According to PET-OMat-S (machine-learned potential), HfO8SiZr2 [P-4m2] has a lowest zone-centre optic mode frequency (negative when imaginary) of -214.3 cm⁻¹.
According to EAM (force field), Ti2Ag [I4/mmm] (+1.5% uniaxial strain along [110]) has a strain energy E_s of 0.534 meV per atom and a uniaxial stress σ (positive in tension) of 0.576 GPa.